Calculated properties

fcc Al (111) on a tetragonal Nb5Ge3 (101) substrate by r²SCAN+rVV10 => work of separation 3.02 J m⁻², shortest interatomic distance across the interface 2.58 Å, contact potential V_c 0.480 eV
Fd-3m LaRh2(111) on P-4m2 HgCdTe2(001) [zincblende (100)] by r²SCAN+rVV10 (remark: this method failed a lab check: work of separation) => work of separation 1.94 J m⁻²
rhombohedral CdCN2 (01-12) on an orthorhombic YF3 (010) substrate by r²SCAN+rVV10 => work of separation 0.565 J m⁻², shortest interatomic distance across the interface 2.30 Å, dipole-induced potential shift at the interface -0.418 eV
Im-3m Nb(100) on I4/mmm Ca4P2O(001) by r²SCAN+rVV10 (remark: this method failed a lab check: work of separation) => work of separation 1.36 J m⁻²